According to DFT (LDA), a sheet of Sb2S3 (-1.6% uniaxial strain along a shortest lattice vector) has an electron affinity χ of 4.28 eV.

At the DFT (r2SCAN) level, a 2D form of VCl₃ (at the lattice parameters of TiCl₃) shows an electron affinity χ of 6.20 eV.

According to DFT-PBEsol, a 2D form of WMoS₃Te (biaxially strained in plane by +0.8%) (remark: doubtful) has an electron affinity χ of 4.53 eV.

At the DFT-PBEsol level, a 2D form of Hf₂SSe₃ shows an electron affinity χ of 5.11 eV.

According to DFT (r2SCAN), a 2D form of InSe (uniaxially strained by +1.6% along a shortest lattice vector) has an electron affinity χ of 4.35 eV.

At the DFT (r2SCAN) level, a sheet of Cs2O shows an electron affinity χ of 0.78 eV.

According to hybrid DFT (HSE06), a 2D form of Ge₂SeTe (biaxially strained in plane by +1.5%) has an electron affinity χ of 3.37 eV.

At the WC level, a sheet of InGa2TeSe2 (+3% uniaxial strain in its plane, at right angles to a shortest lattice vector) (remark: doubtful) shows an electron affinity χ of 4.14 eV.

According to HSE06+D3(BJ), a 2D form of Ga₄TeSeS₂ (uniaxially strained by -1.5% along a shortest lattice vector) (remark: doubtful) has an electron affinity χ of 3.55 eV.

At the DFT (LDA) level, a 2D form of Sn₃S₄Se₂ shows an electron affinity χ of 5.54 eV.

According to hybrid DFT (HSE06), a 2D form of CoCrS₂Br₂ (uniaxially strained by -2% along a shortest lattice vector) has an electron affinity χ of 5.24 eV.

According to WC, a sheet of GaB3N2P2 (-2% uniaxial strain in its plane, at right angles to a shortest lattice vector) (remark: doubtful: the cell may not be fully relaxed) has an electron affinity χ of 3.53 eV.

According to DFT (r2SCAN), a sheet of Sn2SSe3 (remark: doubtful) has an electron affinity χ of 5.33 eV.

At the mTASK level, a 2D form of WMoS₃Se (uniaxially strained in-plane by +2%, normal to a shortest lattice vector, remaining dimensions unchanged) (remark: doubtful) shows an electron affinity χ of 4.13 eV.

According to hybrid DFT (HSE06), a 2D form of InCl₃ (at the lattice parameters of InBr₃) has an electron affinity χ of 4.42 eV.

At the DFT (LDA) level, a 2D form of SnO₂ shows an electron affinity χ of 5.87 eV.